zinc-blende cadmium monosulfide (F-43m) (+1.5% uniaxial strain along [111], other dimensions held) was studied in PBEsol, where its calculated energy gap equals 0.92 eV. Measurements on unstrained CdS (sphalerite, F-43m) find a band gap of 2.42 eV (298 K).
ordered TiSe1.5Te0.5 (P-6m2) was studied in rVV10, where its heat of formation equals -0.83 eV/atom.
Al3GaN2AsSb (Pmm2) was studied in PET-MAD-S 1.6 (machine-learned potential), where its mean atomic volume equals 17.7 A^3/atom.
Within HSE06, fcc metallic silver (+2% uniaxial strain along [110]) is found to have a DOS within ~0.2 eV of EF of 0.234 states/eV per atom and a ⟨vF⟩ of 16.19 10⁵ m/s.